Computed values

## CdZnSe2 (I-42d)
r²SCAN and r²SCAN+rVV10 results
remark: signs depend on the cell's orientation
electronic term of the EO tensor element r<sub>63</sub>: -2.59 pm/V
electronic term of the EO tensor element r<sub>41</sub>: -2.63 pm/V

## orthorhombic YbLiSb (Pnma)
r²SCAN + spin-orbit coupling results
remark: The undoped crystal's own electrons and holes change the coefficient by 10 μV/K or more up to 10²¹ per cm³ at 300 K, up to 10²¹ at 600 K and up to 10²¹ at 900 K, and the second set's often at heavier doping and lower temperature too. Those values, of which some even have their sign reversed, hang on the overlap, and on giving electrons and holes the same relaxation time. r2SCAN can close a real gap; The holes are so heavy that they may hop rather than move in bands, which the calculation assumes
undoped Seebeck coefficient at 300 K: -76 uV/K
undoped Seebeck coefficient at 600 K: -78 uV/K
undoped Seebeck coefficient at 900 K: -73 uV/K

## orthorhombic SrBa<sub>2</sub>O<sub>3</sub> (Fddd)
DFT (r2SCAN) results
root mean square displacement (RMSD) of O along the crystallographic a axis at 298 K: 0.107 Å
rms displacement of O along the b axis at 298 K: 0.107 Å
rms displacement of O along c at 298 K: 0.107 Å

## MgZrN2 (Pnma)
hybrid DFT (HSE06) results
electronic contribution to the dielectric constant: 5.82
real part of the refractive index: 2.41
birefringence Δn: 0.192
sub-gap reflectivity R: 0.171
electronic polarizability α<sub>e</sub>: 7.82 Å³ per formula unit